Q: What does transition-state theory on ωB97M-V//r2SCAN+rVV10 give for the reaction O-H* + Hf(NMe2)4 → O-Hf(NMe2)3* + HNMe2 (Hf(NMe2)4 = tetrakis(dimethylamido)hafnium) at a full inhibitor layer of dichlorodimethylsilane (bound by SiMe2Cl2 + H* → SiC2H6Cl* + HCl; 2.8 per nm²), less one molecule per cell, on OH-terminated amorphous SiO2 (4.1 OH nm⁻²) (cell footprint 1.45 nm², gas pressure set to 10 Pa) (remark: not checked against measurements; one patch of a glass that a learned potential made; the slab has a lower form; with estimated vibrations)?
A: The Arrhenius-form activation energy for release of the gaseous product from the surface at 250 °C is 0.64 eV and the log10 of the first-order rate constant for desorption of the gaseous product in s⁻¹ at 250 °C is 10.6.

Task: estimate the transition-state theory on rev-vdW-DF2//r2SCAN+rVV10 result for the reaction OH* + pyrrole → NC4H4* + H2O on amorphous HfO2 with 6.7 OH per nm² (1.19 nm² cell, gas at 10 Pa) (remark: not checked against measurements; one patch of a glass that a learned potential made).
Answer: Arrhenius-form activation energy for release of the gaseous product from the surface at 250 °C 0.84 eV and log10 of the first-order rate constant for desorption of the gaseous product in s⁻¹ at 250 °C 8.2